Cu2NbTiSi4 (P4mm)
functional: DFT-r2SCAN
DOS within ~0.2 eV of EF: 0.208 states/eV per atom